crystal  space group  case  method  result
AlTi2N3  R3m  -  DFT-r2SCAN  volume 10.2 Å3/atom
GaSnO2  P-3  -  r2SCAN+rVV10  E_f -1.63 eV/atom
half-Heusler TiPtGe  -  -  DFT-r2SCAN  calculated density 9.97 g/cm3; decomposition energy (negative if stable) -235 meV atom⁻¹; crystal binding energy relative to isolated atoms 5.71 eV/atom
Cr7N  #2  nonmagnetic calculation  DFT-r2SCAN  calculated density 7.29 g/cm3; crystal binding energy relative to isolated atoms 3.50 eV/atom; D(EF) 0.795 per eV per atom
Al3NbO6  #8  nonmagnetic calculation  DFT-r2SCAN  calculated density 4.43 g/cm3; crystal binding energy relative to isolated atoms 6.43 eV/atom; D(EF) 0.036 per eV per atom
YAl3O6  C2/c  -  DFT-r2SCAN  bulk modulus B0 171 GPa
InTiN2  P3  -  DFT-r2SCAN  net spin moment 0.00 Bohr magnetons per atom
Mg2VO4  #8  element: O  r2SCAN, initial state alone  mean initial-state O 1s core-level binding energy 529.00 eV; maximum O 1s BE difference between sites (initial-state estimate) 1.44 eV